DFT results

compound	symmetry	case	theory	remark	result
gaseous PH(NMe2)	-	name: (dimethylamido)hydridophosphorus	binary-encounter-Bethe (BEB) theory on Hartree-Fock orbitals with an ωB97M-V threshold	not checked against measurements	total ionisation cross section σ$_{ion}$ for 8 eV electrons 0.225 Å²; total ionisation cross section σ$_{ion}$ for 10 eV electrons 0.591 Å²; total ionisation cross section σ$_{ion}$ for 12 eV electrons 1.18 Å²; total ionisation cross section σ$_{ion}$ for 15 eV electrons 2.33 Å²; total ionisation cross section σ$_{ion}$ for 20 eV electrons 4.73 Å²; total ionisation cross section σ$_{ion}$ for 30 eV electrons 8.34 Å²
MeSO3H adsorbed on bare RuO2(110)	-	coverage 0.85 per nm², reacted: split into CH3SO3 (on Ru) and H (on O), 1 O-H bond opened	vdW-DF2	the same calculation in r2SCAN+rVV10 missed its lab check	adsorption energy with surface reaction, referenced to the gas-phase molecule (exothermic negative) -2.67 eV
gaseous IrI4	-	name: iridium tetraiodide	ωB97X-D3(BJ)	-	zero-point energy E$_{ZP}$ 0.069 eV; lowest normal-mode frequency (harmonic) 26 cm-1; largest harmonic wavenumber 247 cm-1
the reaction SiHF* → SiH* + F* on Mo/Si-terminated tetragonal MoSi2(110)	-	-	rev-vdW-DF2	not checked against measurements	reaction energy relative to isolated adsorbed species, without coadsorbate interactions 0.29 eV
SrTiO$_{3}$ crystallized in a perovskite lattice	-	(110) layer lattice-matched to SrNbO$_{3}$ by in-plane strain, space group No. 9, Cc	DFT (LDA)	not checked against measurements; its symmetry isn't settled	calculated energy band gap 2.2 eV
initially bare AlN(10-10), after adsorbing 9.7 HF per nm²	-	removal of one surface atom as NH3(g), 0.93 nm² cell	rev-vdW-DF2//r2SCAN+rVV10	not checked against measurements; a rebuilt layer, which a real surface needn't reach; an upper bound	E$_{rem}$, lowest value among the sites found, any ligands sourced from the surface 1.48 eV
individual Rh atom on an uncovered InP(110) substrate	-	-	r2SCAN+rVV10	this method missed its lab check on barriers; it lies within the top layers, so is no ordinary adatom	minimum activation energy for surface diffusion by hopping 0.475 eV; E$_{d}$ (hopping, second easiest direction) 1.505 eV
(-111) surface of monoclinic ZrO$_{2}$, bare at first, after ligand exchange of 3.0 O per nm² at a ratio of 2 Cl per O	-	1.33 nm² slab cell	r2SCAN+rVV10	-	vacuum-referenced valence-band maximum (VBM) of the slab -7.68 eV; slab E$_{C}$ relative to the vacuum level -4.16 eV
CH$_{3}$CH$_{2}$CH$_{2}$(ads) → CH$_{3}$CHCH$_{2}$(ads) + H(ads) on the Mo(111) surface	-	-	harmonic transition-state theory on rev-vdW-DF2	this method missed its lab check on barriers	log10 of the forward rate coefficient in s⁻¹ at 200 °C 9.8; log10 of the forward rate coefficient in s⁻¹ at 300 °C 10.3; log10 of the forward rate coefficient in s⁻¹ at 400 °C 10.7; common logarithm of the rate constant of the back reaction in s⁻¹ per site, at 300 °C and unit coverages 6.1
the Sc adatom on Al/Sc-terminated L12 Al3Sc(211)	-	ideal cut, lowest-energy termination	RPBE	not checked against measurements; uses lower magnetic states in which it wasn't relaxed	effective formation energy at 300 °C relative to the stoichiometric bulk crystal 1.29 eV
Sn segregated to the coincidence interface between Mo(110) and TiN(001)	-	1 solute per 0.84 nm², 12:10 surface unit cell match, twist angle 26.2°, TiN strain -1.9% and -4.1%	DFT-PBEsol	the same calculation in r2SCAN missed its lab check; an idealized interface, with no sites tried inside the TiN; the fracture surfaces are metastable	change in Griffith work of interfacial separation per solute atom (Rice-Wang, negative if embrittling), solute on the TiN fracture surface 0.92 eV
Co	Fm-3m, no. 225	freestanding 0.52-nm-thick (100)-oriented thin film, 3-layer slab	r2SCAN on rescaled PBEsol geometries	this method missed its lab check on elements' work functions	Φ 4.37 eV